A two-dimensional crystal of boron nitride was studied in HSEsol, where its calculated Eg equals 5.76 eV.